## tetragonal YZn₆Ga₂ (No. 123), Ca_{Y}, 1 in 4
PBEsol results
remark: doubtful
energy of substitution: 0.5 eV